Computed values

Experiment gives SmS (Fm-3m) a = 5.97 Å (rocksalt, semiconducting phase). When rock-salt SmS (4f in valence) is calculated with r²SCAN+U, the lattice parameter along the a axis is 6.000 Å. As measured, TiCo (Pm-3m) has a = 2.995 Å (CsCl type). When B2 TiCo (Pm3̄m, cubic) is calculated with BEEF-vdW, the lattice parameter along the a axis is 2.994 Å.